Computed values

SrHOCl (space group P6₃mc) by r2SCAN meta-GGA → E − E(C2/m) -5.61 meV/atom
FeCo₂Ga₄ (space group I4/mmm) by DFT (PBEsol) → maximum local spin moment 0.000 μ_B, electron spin polarization in an energy window around EF -7.29 %
MnIr₂Ge (space group Fm3̄m) by DFT (PBEsol) → DOS within ~0.2 eV of EF 0.577 states/eV per atom, mean Fermi velocity ⟨vF⟩ 3.288 10⁵ m/s, electron spin polarization in an energy window around EF 15.30 %, maximum local spin moment 3.605 μ_B
TaNb2PO10 (space group Cm), at 8 GPa by DFT (PBEsol) → hole conductivity effective mass (directional harmonic mean) 2.194 m0
Cu₇Au (space group P6̄m2) by WC → DOS within ~0.2 eV of EF 0.345 states/eV per atom
TiV₅ (space group P3̄m1) by RPA@r2SCAN → E_form 0.03 eV atom⁻¹
ZrSn₂S₄Se₂ (space group C2/m), (001) in-plane biaxial strain of +3%, no out-of-plane cell relaxation by rev-vdW-DF2 → elastic strain energy 16.79 meV/atom, average of the two in-plane principal stresses (tension taken as positive) 3.573 GPa
NaBrF₂ (space group R3̄m), biaxially strained by -3.6% in the (0001) plane by HSE06 hybrid DFT → εzz (z normal to the (0001) plane) 1.988 %
Al₇As₃P₄ (space group R3m) by r2SCAN meta-GGA → cell volume per atom 21.5 Å^3/atom
ScGa₆As₇ (space group R3m) by DFT (PBEsol) → electron effective mass 0.05 m0
Pd₃Cd (space group P6₃/mmc) by r2SCAN meta-GGA → DOS within ~0.2 eV of EF 0.892 states/eV per atom
InAl4NSb4 (space group I-4), at 1 GPa by BLYP+D3 (remark: doubtful: the gap is so narrow that the bands may be inverted) → hole conductivity effective mass (directional harmonic mean) 0.601 m0
HfFe₄Al₈ (space group I4/mmm), at 5 GPa by DFT (PBEsol) → single-crystal elastic constant C13 75.84 GPa, single-crystal elastic constant C33 350.9 GPa, single-crystal elastic constant C44 87.40 GPa, maximum local spin moment 1.217 μ_B, Poisson's ratio (Voigt–Reuss–Hill average) 0.235, speed of sound (longitudinal, polycrystalline) 7.234 km s⁻¹
CrFe₅Tl₂ (space group I4/mmm) by r2SCAN meta-GGA (remark: doubtful) → single-crystal elastic constant C44 46.00 GPa, maximum local spin moment 3.183 μ_B
Mn5Fe3 (space group Cmmm) by MACE-MPA-0 (machine-learned potential) → Hill-averaged shear modulus GH 92.24 GPa, Hill Young's modulus EH 231.2 GPa, Poisson's ratio (Voigt–Reuss–Hill average) 0.253, speed of sound (longitudinal, polycrystalline) 5.733 km s⁻¹, transverse elastic wave velocity in the polycrystal 3.295 km s⁻¹, Debye temperature from elastic constants 492.8 K
LaAuSe (space group P4/nmm) by r2SCAN meta-GGA → E_form -1.34 eV atom⁻¹
Mn4FePtNi4 (space group P4mm), +1.6% biaxial strain in the (001) plane, other dimensions held by HSE06 hybrid DFT → calculated E_gap 0.00 eV
MgGeS₂ (space group P4/mmm) by GAM → E_form -0.48 eV atom⁻¹
β-Nb2C (space group P-31m), +3.38% shear strain between [11-20] and [1-100] by MS2 → DOS within ~0.2 eV of EF 0.422 states/eV per atom
TiWCo₅Pt (space group Pmm2) by r2SCAN meta-GGA → DOS within ~0.2 eV of EF 0.802 states/eV per atom, Hill-averaged shear modulus GH 155.8 GPa, Hill Young's modulus EH 392.0 GPa, Poisson's ratio (Voigt–Reuss–Hill average) 0.258, speed of sound (longitudinal, polycrystalline) 6.153 km s⁻¹, transverse elastic wave velocity in the polycrystal 3.514 km s⁻¹
cubic cadmium selenide (space group F4̄3m), uniaxial [111] strain of +0.75% by r2SCAN meta-GGA → calculated minimum direct energy gap 1.002 eV; vs lab value: unstrained CdSe (zincblende, F-43m): band gap 1.7 eV (300 K)
UAu₂ (space group Cmmm), biaxially strained by +3% in the (001) plane by HSE06 hybrid DFT (remark: doubtful: the cells may be in different spin or electronic states, so their differences needn't come from the stated change) → elastic strain energy 29.48 meV/atom
Sc8In2AlGa (space group Imm2), +3% biaxial strain in the (100) plane by DFT (PBEsol) → DOS within ~0.4 eV of EF 1.164 states/eV per atom, elastic strain energy 14.32 meV/atom, average of the two in-plane principal stresses (tension taken as positive) 3.281 GPa
Ba₂Ca₂Hg₄BiSb₃ (space group Cm), cell parameters taken from Ba₂Ca₂Au₄BiSb₃ by HSE06 hybrid DFT → calculated E_gap 0.00 eV